| compound | space group | system | method | remark | highest zone-center phonon [cm-1] |
|---|---|---|---|---|---|
| Al<sub>3</sub>B<sub>2</sub>As<sub>5</sub> | Imm2, no. 44 | - | PET-OMat-S+D3(BJ) (machine-learned potential) | without LO-TO splitting | 609 |
| MgRh<sub>2</sub>PtB | P4/mmm, no. 123 | - | HSE06 | without LO-TO splitting | 643 |
| CdBe<sub>3</sub>S<sub>3</sub>Se | Pmm2, no. 25 | +3% strain along [100], no Poisson relaxation | r2SCAN | without LO-TO splitting | 594 |
| K2NiF4-type Sr<sub>2</sub>MnO<sub>4</sub> | - | +2.4% biaxial (100) strain at constant perpendicular cell length | r2SCAN | not the ground state; without LO-TO splitting | 507 |
| KNa<sub>2</sub>MgH<sub>5</sub> | Immm, no. 71 | - | PET-OMat-S (machine-learned potential) | without LO-TO splitting | 1363 |
| YPd2Al | P63/mmc | - | PET-OMAD-S (machine-learned potential) | without LO-TO splitting | 289 |
| Be<sub>2</sub>Zn<sub>3</sub>CdSe<sub>2</sub>Te<sub>4</sub> | C2, no. 5 | - | PBEsol | without LO-TO splitting | 467 |
| Pt<sub>4</sub>Pd<sub>3</sub>Si | I4/mmm, no. 139 | - | PET-OMat-S (machine-learned potential) | without LO-TO splitting | 240 |
| BaOs<sub>2</sub>O<sub>6</sub> | P-31m, no. 162 | - | SevenNet-l3i5 (machine-learned potential) | without LO-TO splitting | 659 |
| InGaBP<sub>3</sub> | P6<sub>3</sub>mc, no. 186 | - | PET-OMAD-S (machine-learned potential) | without LO-TO splitting | 687 |
| Na<sub>2</sub>NiO<sub>2</sub> | P-3m1, no. 164 | - | r2SCAN | without LO-TO splitting | 450 |
| In<sub>2</sub>Ga<sub>3</sub>P<sub>3</sub>As<sub>2</sub> | R3m, no. 160 | (11-20)-plane biaxial strain: +1% | r2SCAN | without LO-TO splitting | 360 |
| CuNiCo<sub>4</sub> | F-43m, no. 216 | lattice fixed to that of TiNiCo<sub>4</sub> | PBEsol | without LO-TO splitting | 437 |
| Ga<sub>3</sub>NAs<sub>2</sub> | I-4m2, no. 119 | - | r2SCAN | without LO-TO splitting | 452 |
| Pb2TiSe2S2 | Fmm2 | - | PBEsol | without LO-TO splitting | 424 |
| MgGaP | P4/nmm, no. 129 | - | r2SCAN | without LO-TO splitting | 364 |
| Sn3TeSe5 | R3 | - | rVV10 | without LO-TO splitting | 209 |
| Hg<sub>3</sub>Se<sub>2</sub>Te | Imm2, no. 44 | - | optB88-vdW | without LO-TO splitting | 162 |
| In<sub>2</sub>GaN<sub>2</sub>As | P3m1, no. 156 | - | PBEsol | without LO-TO splitting | 528 |
| TaNbWRu | P4mm, no. 99 | - | PBEsol | without LO-TO splitting | 242 |
| NaBHfO<sub>4</sub> | I-4, no. 82 | - | MACE-MPA-0 (machine-learned potential) | without LO-TO splitting | 875 |
| Ti5Ir | Cmmm | - | r2SCAN | without LO-TO splitting | 275 |
| AgNi<sub>2</sub>Ga | P4/mmm, no. 123 | - | MACE-MPA-0 (machine-learned potential) | without LO-TO splitting | 229 |
| K<sub>2</sub>HfTeO<sub>6</sub> | Fm-3m, no. 225 | - | r2SCAN+D3(BJ) | without LO-TO splitting | 861 |